First-principles data

Compound, Case, Method, Remark, ²H quadrupolar coupling constant (C_Q) [MHz], Asymmetry parameter η of the electric field gradient tensor
amorphous In-Ga-Zn oxide (In:Ga:Zn = 4:1:1), "H atom (neighbours In at 1.86 Å (which has 5 O), In at 1.89 Å (5 O); nearest O at 2.33 and 2.45 Å) at an O vacancy with one H 4.1 Å away (charge -1; as H on metal; the missing O was bonded to 3 In and 1 Ga; the metals nearest to the vacant site are In at 1.6 Å, In at 1.7 Å, In at 2.5 Å, In at 3.3 Å and In at 3.4 Å)", HSE06 on r2SCAN geometries, "such values missed their lab check, which had only other elements; a learned potential made the glass; it may ionize in a larger cell; metals trap two of the electrons, and in HSE06 such forms are almost never as stable as charge +1", 0.053, 0.55
amorphous ternary oxide containing indium and zinc in a mole ratio of 1 to 1, "H atom (neighbours In at 1.93 Å (which has 5 O), In at 1.96 Å (5 O); nearest O at 2.72 and 2.72 Å) at an O vacancy holding one H (charge +1; as H on metal; the missing O was bonded to 3 In; nearest metals In at 1.9 Å, In at 2.3 Å, In at 2.6 Å, Zn at 3.3 Å and Zn at 3.3 Å)", HSE06 on r2SCAN geometries, "such values missed their lab check, which had only other elements; a learned potential made the glass; includes a lasting rearrangement of the glass", 0.061, 0.05
amorphous ternary oxide containing indium and gallium in a mole ratio of 1 to 2, "H atom (neighbours Ga at 1.56 Å (which has 4 O); nearest O at 2.62 and 2.63 Å; H at 2.29 Å) at an O vacancy holding two H (charge 0; as two H on metals; the missing O was bonded to 3 Ga; nearest metals Ga at 1.9 Å, Ga at 2.3 Å, Ga at 2.4 Å, Ga at 2.9 Å and Ga at 3.0 Å)", LAK on r2SCAN geometries, "such values missed their lab check, which had only other elements; a learned potential made the glass", 0.081, 0.09
amorphous InGaZnO4 (cooled at 3 K/ps), "H atom (neighbours Zn at 1.74 Å (which has 3 O), In at 1.88 Å (4 O); nearest O at 2.88 and 2.92 Å) at an O vacancy holding one H (charge +1; as H on metal; the missing O was bonded to 1 In, 1 Ga and 1 Zn; nearest metals Zn at 1.8 Å, In at 2.0 Å, Ga at 2.5 Å, Ga at 3.3 Å and In at 3.7 Å)", HSE06 on r2SCAN geometries, "such values missed their lab check, which had only other elements; a learned potential made the glass", 0.076, 0.01
amorphous In-Zn oxide (In:Zn = 1:2), "H atom (neighbours Zn at 1.65 Å (which has 3 O), In at 1.95 Å (5 O); nearest O at 2.64 and 2.67 Å) at interstitial H (charge -1; as H on metal; nearest metals Zn at 1.7 Å, In at 2.0 Å, Zn at 2.7 Å, In at 2.8 Å and Zn at 2.9 Å)", LAK on r2SCAN geometries, "such values missed their lab check, which had only other elements; a learned potential made the glass; usually not the lowest form at this charge; includes a lasting rearrangement of the glass", 0.071, 0.06
amorphous ternary oxide containing indium and zinc in a mole ratio of 2 to 1, "H atom (neighbours In at 1.77 Å (which has 4 O), In at 2.26 Å (5 O); nearest O at 2.76 and 2.83 Å) at an O vacancy holding two H (charge +2; as one H on metal and a hydroxyl; the missing O was bonded to 4 In; nearest metals In at 2.1 Å, In at 2.3 Å, In at 2.3 Å, In at 2.7 Å and Zn at 3.7 Å)", HSE06 on r2SCAN geometries, "such values missed their lab check, which had only other elements; a learned potential made the glass", 0.064, 0.10
a-InGaZnO (In:Ga:Zn = 1:3:6), "H atom (neighbours Zn at 1.67 Å (which has 3 O), In at 1.90 Å (3 O); nearest O at 2.52 and 2.60 Å) at an O vacancy with one H 2.4 Å away (charge -1; as H on metal; the missing O was bonded to 2 In, 1 Ga and 1 Zn; the metals nearest to the vacant site are In at 1.7 Å, Ga at 1.9 Å, Zn at 2.3 Å, In at 2.6 Å and Zn at 3.4 Å)", HSE06 on r2SCAN geometries, "such values missed their lab check, which had only other elements; a learned potential made the glass; it may ionize in a larger cell; metals trap two of the electrons, and in HSE06 such forms are almost never as stable as charge +1", 0.071, 0.19
amorphous In-Ga-Zn oxide (In:Ga:Zn = 3:2:1), "H atom (neighbours Zn at 1.64 Å (which has 3 O), In at 1.86 Å (5 O); nearest O at 2.56 and 2.61 Å) at interstitial H (charge -1; as H on metal; nearest metals Zn at 1.6 Å, In at 1.9 Å, In at 2.8 Å, Ga at 3.1 Å and In at 3.4 Å)", LAK on r2SCAN geometries, "such values missed their lab check, which had only other elements; a learned potential made the glass; usually not the lowest form at this charge; includes a lasting rearrangement of the glass", 0.088, 0.11
amorphous ternary oxide containing indium and zinc in a mole ratio of 5 to 1, "H atom (of a hydroxyl; nearest O at 0.971 and 2.27 Å; its O has In at 2.24 Å (which has 6 O), In at 2.42 Å (5 O), In at 2.51 Å (5 O)) at an O vacancy holding two H (charge +2; as one H on metal and a hydroxyl; the missing O was bonded to 3 In; nearest metals In at 2.0 Å, In at 2.3 Å, In at 2.7 Å, Zn at 2.8 Å and In at 3.5 Å)", HSE06 on r2SCAN geometries, "such values missed their lab check, which had only other elements; a learned potential made the glass", 0.286, 0.08
amorphous In-Ga oxide (In:Ga = 3:1), "H atom (neighbours In at 1.99 Å (which has 3 O), In at 2.09 Å (5 O), In at 2.31 Å (5 O); nearest O at 2.42 and 2.48 Å) at an O vacancy with one H 2.6 Å away (charge -1; as H on metal; the missing O was bonded to 3 In; the metals nearest to the vacant site are In at 1.6 Å, In at 2.2 Å, In at 2.5 Å, In at 2.8 Å and Ga at 3.0 Å)", r²SCAN, "such values missed their lab check, which had only other elements; a learned potential made the glass; it may ionize in a larger cell; metals trap two of the electrons, and in HSE06 such forms are almost never as stable as charge +1", -0.029, 0.72
amorphous ternary oxide containing indium and gallium in a mole ratio of 1 to 5, "H atom (of a hydroxyl; nearest O at 0.986 and 1.80 Å; its O has Ga at 1.91 Å (which has 5 O), Ga at 1.96 Å (5 O)) at interstitial H (charge -1; as a hydroxyl; nearest metals Ga at 2.4 Å, Ga at 2.5 Å, Ga at 2.5 Å, Ga at 2.7 Å and Ga at 2.8 Å)", r²SCAN, "such values missed their lab check, which had only other elements; a learned potential made the glass; metals trap two of the electrons, and in HSE06 such forms are almost never as stable as charge +1", 0.223, 0.07
am-In₂O₃, "H atom (neighbours In at 1.94 Å (which has 5 O), In at 2.08 Å (5 O); nearest O at 2.66 and 2.67 Å) at interstitial H (charge -1; as H on metal; nearest metals In at 1.9 Å, In at 2.1 Å, In at 2.9 Å, In at 3.3 Å and In at 3.4 Å)", r²SCAN, "such values missed their lab check, which had only other elements; a learned potential made the glass; usually not the lowest form at this charge", 0.050, 0.09